Computed values

CuAg2Pd (I4/mmm, tetragonal) by GGA-PBEsol → formation energy 0.00 eV/atom
MoTa2VC2 (Pm, monoclinic) by r2SCAN+SOC → formation energy -0.55 eV/atom
MgTi2Ir (Fm-3m, cubic) by RPA@r2SCAN → formation energy -0.37 eV/atom
RbVBr6 (C2/m, monoclinic) by r²SCAN → formation energy -1.19 eV/atom
HfZrSn2S8 (I-4m2, tetragonal) by LDA → formation energy -0.95 eV/atom
Ga3Al2P4Sb (R3m, rhombohedral) by HSE → formation energy -0.50 eV/atom
MgAgBi (P4/nmm, tetragonal) by r²SCAN → formation energy -0.12 eV/atom
LiO8 (F222) by MS0 → formation energy -0.17 eV/atom
Hf2S2SeTe (P3m1) by rVV10 → formation energy -1.35 eV/atom
InAl2P2Bi (Cm, monoclinic) by r²SCAN → formation energy -0.36 eV/atom
SrMoF6 (C2/m) by OFR2 (remark: doubtful: it includes the strain energy of another functional's geometry) → formation energy -2.98 eV/atom
HfRuIrAl (F-43m, cubic) by GGA-PBEsol → formation energy -0.95 eV/atom
MgZn4Te4Se (I-4) by r²SCAN → formation energy -0.70 eV/atom
TaWMo2P4 (Amm2, orthorhombic) by r²SCAN → formation energy -0.72 eV/atom
Ca2IrZnC (P4/mmm, tetragonal) by HSE → formation energy -0.29 eV/atom
chalcopyrite CdSnSb2 by HSE (remark: doubtful: it includes the strain energy of another functional's geometry) → formation energy -0.09 eV/atom